{"compound": "Fr3YF6", "space_group": "I4/m, no. 87", "method": "DFT-PBEsol", "energy of formation [eV per atom]": -3.26}
{"compound": "Bi3ScSe3Te3", "space_group": "R3m, no. 160", "method": "optPBE-vdW", "energy of formation [eV per atom]": -0.56}
{"compound": "CaPtGe", "space_group": "Imm2, no. 44", "method": "DFT-r2SCAN", "energy of formation [eV per atom]": -0.98}
{"compound": "Pd2AlSn3", "space_group": "Pn-3m, no. 224", "method": "DFT-PBEsol", "energy of formation [eV per atom]": -0.45}
{"compound": "TaSi", "space_group": "Pnma, no. 62", "method": "DFT-r2SCAN", "energy of formation [eV per atom]": -0.43}
{"compound": "Ba2ZrSnO6", "space_group": "Fm-3m", "method": "DFT-PBEsol", "energy of formation [eV per atom]": -2.88}
{"compound": "ordered BaAs2.25P0.75", "space_group": "P1, no. 1", "method": "DFT-PBEsol", "energy of formation [eV per atom]": -0.63}
{"compound": "L21 TiCu2Al", "method": "DFT-PBEsol", "energy of formation [eV per atom]": -0.33}
{"compound": "Sc2HfGa5", "space_group": "I4mm, no. 107", "method": "optB88-vdW", "remark": "doubtful: it includes the strain energy of another functional's geometry", "energy of formation [eV per atom]": -0.49}
{"compound": "Nb4Co5Ir3", "space_group": "P2/m, no. 10", "method": "DFT-HSE06", "remark": "doubtful", "energy of formation [eV per atom]": -0.30}
{"compound": "HfZrTiTeS5", "space_group": "P1, no. 1", "method": "r2SCAN+D3(BJ)", "energy of formation [eV per atom]": -1.62}
{"compound": "NiCu3", "space_group": "I4/mmm, no. 139", "method": "RPA@r2SCAN", "energy of formation [eV per atom]": 0.00}
{"compound": "ordered Hf0.5Ti0.5GeO4", "space_group": "Cmmm, no. 65", "method": "DFT (LDA)", "remark": "doubtful: it includes the strain energy of another functional's geometry", "energy of formation [eV per atom]": -2.83}
{"compound": "ordered Hg0.25Zn0.75Se0.25Te0.75", "space_group": "Pmm2, no. 25", "method": "DFT-r2SCAN", "energy of formation [eV per atom]": -0.51}
{"compound": "MgHg2Zn2Te5", "space_group": "R3m", "method": "DFT (LDA)", "energy of formation [eV per atom]": -0.29}
{"compound": "Sb4Se4TeS", "space_group": "P2/m", "method": "r2SCAN+rVV10", "energy of formation [eV per atom]": -0.23}
{"compound": "ordered AlP0.5As0.25Sb0.25", "space_group": "Amm2, no. 38", "method": "rSCAN", "energy of formation [eV per atom]": -0.55}
{"compound": "Ba2Co3IrAs4", "space_group": "C222, no. 21", "method": "DFT-PBEsol", "remark": "doubtful: it relaxed to a cell whose proportions differ from the given one's by over 8%", "energy of formation [eV per atom]": -0.66}
{"compound": "inverse Heusler Co2NiGa", "method": "DFT-r2SCAN", "energy of formation [eV per atom]": -0.12}
{"compound": "MgAgZn", "space_group": "Imma, no. 74", "method": "DFT (LDA)", "energy of formation [eV per atom]": -0.21}
{"compound": "LiYSe2", "space_group": "R3m, no. 160", "method": "DFT-r2SCAN", "energy of formation [eV per atom]": -1.92}
{"compound": "BiSbSe3", "space_group": "Pmn21", "method": "HSE06+D3(BJ)", "energy of formation [eV per atom]": -0.34}
{"compound": "Sc4CS3", "space_group": "Cmmm", "method": "DFT-PBEsol", "energy of formation [eV per atom]": -1.75}
{"compound": "Ag2SnSTe2", "space_group": "Cmc21", "method": "optB86b-vdW", "remark": "doubtful: it includes the strain energy of another functional's geometry", "energy of formation [eV per atom]": -0.12}